Simulation summary

| formula | space group | case | functional | remark | result |
|---|---|---|---|---|---|
| rhombohedral CsKO₈Br₂ | R-3m | - | SevenNet-l3i5 (machine-learned potential) | - | Voigt–Reuss–Hill shear modulus 3.39 GPa; Young's modulus (Voigt–Reuss–Hill average) 9.33 GPa; elastic stiffness c11 19.65 GPa; elastic stiffness c12 9.52 GPa; elastic stiffness c13 9.85 GPa; elastic stiffness c33 15.68 GPa |
| monoclinic AlVO₄ | C2/m | Sn_V center, 1 in 6 | hybrid DFT (HSE06) | - | calculated gap between the highest occupied and lowest unoccupied levels 2.166 eV; net spin magnetisation per cell 1 μ_B; highest spin magnetic moment among all atomic sites 0.696 μ_B |
| Mn2As | F-43m | (110) surface, 5.8 Å film | mBEEF | doubtful: the cells may be in different spin or electronic states, so their differences needn't come from the stated change | density of states N(E) averaged over approximately EF ± 0.2 eV 0.672 states/eV per atom; spin polarisation near the Fermi level 1.62 %; highest spin magnetic moment among all atomic sites 3.666 μ_B |
| tetragonal RbNaS(100) | P4/nmm | 4.7 Å film | sX-LDA | - | calculated electronic band gap 1.96 eV |
| monoclinic Sc₆AsP₂Sb₃ | C2/m | - | MACE-MPA-0 (machine-learned potential) | - | atomic volume 22.2 Å^3/atom |
| tetragonal BaWO₄ | - | Mn_W center, 1 in 4 | DFT (r2SCAN) | - | substitution energy 4.34 eV |
| Ta3Mo3Si8 | Amm2 | - | DFT (LDA) | - | density of states N(E) averaged over approximately EF ± 0.4 eV 0.326 states/eV per atom |
| tetragonal FeGe₂ | I4/mcm | In_Ge center, 1 in 16 | PBEsol+DMFT | - | maximum PM-phase persistent d-shell moment 1.030 μ_B; max. d-shell μ_inst 1.946 μ_B |